{"compound": "(100)-oriented silicon with 10.2 × 10¹⁴ chlorine atoms/cm² added to its bare p(2×2) asymmetric-dimer surface", "system": "one impact of a neutral 25 eV Kr atom, perpendicular incidence, target point 0.1 Å from the highest Si, line 1.85 Å from Cl lying 1.0 Å above the top and 0.10 Å from Si lying at the top, substrate at 0 K, snapshot at the projectile's force maximum", "method": "RPBE on r²SCAN geometries", "remark": "not checked against measurements; one trajectory, not a mean", "potential energy relative to the slab at rest and the projectile at infinity [eV]": 12.43}
{"compound": "hydroxylated monoclinic HfO2(-111), with 2.3 terminal OH and 2.3 bridging OH per nm², after 4.6 exchanges per nm² of OH for F", "system": "one impact of a neutral 25 eV Ar atom, incident along the normal, on a line that passes 1.81 Å from O 0.2 Å below the top and 0.91 Å from O 1.0 Å below the top, slab at 0 K, at the moment of the greatest force on the projectile", "method": "PBEsol on r²SCAN geometries", "remark": "not checked against measurements; one trajectory, not a mean", "potential energy relative to the slab at rest and the projectile at infinity [eV]": 13.76}
{"compound": "free sheet of graphene", "system": "one impact of a neutral 25 eV H atom, incident along the normal, on a line that passes 1.10 Å from C at the top and 1.11 Å from C at the top, slab at 0 K, at the moment of the greatest force on the projectile", "method": "PBEsol on r²SCAN geometries", "remark": "not checked against measurements; one trajectory, not a mean", "potential energy relative to the slab at rest and the projectile at infinity [eV]": 2.55}
{"compound": "β-Si3N4(0001) with NH2 and NH coverages of 6.0 and 6.0 nm⁻²", "system": "one impact of a neutral 25 eV Ar atom, incident along the normal, on a line that passes 1.55 Å from H 0.1 Å above the top and 0.40 Å from H 0.8 Å below the top, slab at 0 K, at the moment of the greatest force on the projectile", "method": "r²SCAN+rVV10 on r²SCAN geometries", "remark": "not checked against measurements; one trajectory, not a mean", "potential energy relative to the slab at rest and the projectile at infinity [eV]": 10.49}
{"compound": "amorphous SiO2 with 2.1 OSiMe3/nm² and 2.1 OH/nm²", "system": "one impact of a neutral 25 eV Ar atom, normal-incidence trajectory, lateral offset 1.65 Å from H (1.5 Å above top) and 0.92 Å from O (1.2 Å below top), T = 0 K, evaluated when the force on the projectile is greatest", "method": "PBEsol on r²SCAN geometries", "remark": "not checked against measurements; one trajectory, not a mean; a learned potential made the glass", "potential energy relative to the slab at rest and the projectile at infinity [eV]": 6.50}
{"compound": "TiN(100) surface without adsorbates", "system": "one impact of a neutral 25 eV F atom, incident along the normal, aimed at a point 0.1 Å from the highest Ti atom, on a line that passes 0.10 Å from Ti 0.2 Å below the top and 0.10 Å from N 2.2 Å below the top, slab at 0 K, at the moment of the greatest force on the projectile", "method": "r²SCAN+rVV10 on r²SCAN geometries", "remark": "not checked against measurements; one trajectory, not a mean", "potential energy relative to the slab at rest and the projectile at infinity [eV]": 19.15}
{"compound": "(2×1)-O phase on Mo(110), with half a monolayer of O in threefold hollow sites", "system": "one impact of a neutral 35 eV Ar atom, perpendicular incidence, impact site 0.1 Å from the centre of the largest hollow among the top atoms, path missing Mo (0.1 Å below the top) by 1.57 Å and Mo (0.1 Å below the top) by 1.60 Å, slab temperature 0 K, at the time of peak projectile force", "method": "PBEsol on r²SCAN geometries", "remark": "not checked against measurements; one trajectory, not a mean", "potential energy relative to the slab at rest and the projectile at infinity [eV]": 17.03}
{"compound": "bare Cu(111)", "system": "one impact of a neutral 25 eV Xe atom, incident along the normal, on a line that passes 0.71 Å from Cu at the top and 1.90 Å from Cu at the top, slab at 0 K, at the moment of the greatest force on the projectile", "method": "r²SCAN+rVV10 on r²SCAN geometries", "remark": "not checked against measurements; one trajectory, not a mean", "potential energy relative to the slab at rest and the projectile at infinity [eV]": 8.80}